Calculated properties

Crystal, Symmetry, Case, Theory, Result
Cs3 Cu1 F12 Pb4, Immm, -, HSE06, theoretical band gap E_g 3.83 eV
ScTaMnCo3, R3m, (10-11) surface, r2SCAN, specific surface energy 2.31 J m⁻²